{"compound": "CoNi4Fe3", "space_group": "I4/mmm", "method": "MACE-MPA-0 (machine-learned potential)", "formation energy [eV/atom]": -0.05}
{"compound": "tetragonal Nb2CrN3", "space_group": "I4/mmm, no. 139", "method": "PBEsol", "formation energy [eV/atom]": -0.99}